First-principles data

DFT (r2SCAN) predicts that interstitial oxygen at the metastable variant of the coincidence interface of θ-phase CuAl$_{2}$(001) with Al termination and TaN(0001) with the WC structure and N termination (areal solute density 1/1.08 nm⁻², commensurate 3:15 surface cells, θ = 15°, ε(TaN) = 0.1%, -3.7%) (remark: not checked against measurements; an idealized interface, with no sites tried inside the TaN; the clean interface may be only metastable; a lower structure may exist) has a most negative segregation energy from an interstitial site in bulk CuAl$_{2}$ (negative if segregation is favoured) of -0.73 eV.